Computed values

Compound & Symmetry & Theory & Enthalpy of formation [eV per atom] \\
\hline
intermetallic SrPtSn & No. 62 & r²SCAN & -0.94 \\